Calculated properties

Crystal	Space group	Case	Theory	Remark	Result
3R-niobium diselenide	#160	-	vdW-DF-cx	-	formation enthalpy -0.88 eV per atom
HfSc4MgN6	#12	-	HSE06	-	calculated bandgap 1.24 eV
Ir2ScY	#225	-	r2SCAN	-	magnetic moment per atom 0.00 μB per atom
Zn6HgNb	#225	-	r2SCAN+rVV10	-	ρ 9.11 g cm⁻³; energy relative to competing phases 128 meV per atom; cohesion energy 2.17 eV per atom; N(EF) 0.34 per eV per atom
CrGa3O6	#115	-	r2SCAN+U	-	volume 10.5 Å3/atom
AlGa2Zr	#123	-	r2SCAN	-	magnetic moment per atom 0.00 μB per atom
BaHfSe3	Pnma	elements: metals	r2SCAN	-	minimum swap energy ΔE_swap over pairs of unlike atoms 3.63 eV
Ti2SrBa2O7(001) surface	#139	-	HSE06, with the vacuum from r2SCAN	-	ionisation energy (IE) of the most stable crystal face calculated with HSE06 3.95 eV; HSE06 electron affinity 0.50 eV
Zr2YCN2	#129	-	r2SCAN	-	ρ 6.51 g cm⁻³; energy relative to competing phases 68 meV per atom; cohesion energy 7.06 eV per atom; N(EF) 0.19 per eV per atom
RaLa24As23	I422	-	r2SCAN	-	formation enthalpy -1.44 eV per atom
Sn7Ti8TlF48	#123	-	r2SCAN	-	ρ 3.12 g cm⁻³; energy relative to competing phases 73 meV per atom; cohesion energy 4.77 eV per atom
CuScGe	#189	-	r2SCAN	-	formation enthalpy -0.71 eV per atom
W2Ti9O24	#12	-	r2SCAN+U	-	ρ 4.67 g cm⁻³; energy relative to competing phases 14 meV per atom
sodium bismuth sulfide	#227	-	r2SCAN	-	volume 23.8 Å3/atom
AlNi6Fe	#225	-	r2SCAN	-	volume 10.9 Å3/atom
Ag15Pd2Ir15S32	R-3m	-	r2SCANh	-	calculated Eg^SOC 0.99 eV; ρ 7.65 g cm⁻³; energy relative to competing phases 23 meV per atom
CoFeSb	#87	-	r2SCAN	-	largest atom-resolved magnetic moment 2.84 μ_B; magnetization 0.96 T; abs(P(EF)) 23 %; energy change from FM to the most stable non-FM ordering 44 meV per magnetic atom
GeSi9	#82	-	HSE06	-	calculated Eg (direct) 1.23 eV; calculated Eg^SOC 1.09 eV
Ga2SbS2	#143	-	HSE06	-	calculated Eg (direct) 1.50 eV; calculated Eg^SOC 1.24 eV
Pb2Sc5Zr2N6	I4/mmm	-	r2SCAN+rVV10	-	volume 15.3 Å3/atom
nisbite (nickel diantimonide)	-	(101) face, NSP calculation	r2SCAN	-	surface energy γ 0.62 J/m²
SbAsO4	#11	-	r2SCAN+D4	-	incompressibility 36 GPa
AlMo3Si2N8H3O(111) surface	#8	-	r2SCAN+D4	may be polar	surface energy γ 3.11 J/m²
Pr3AsO6(110) surface	#36	-	r2SCAN	perhaps lowered by a distortion	surface energy γ 0.89 J/m²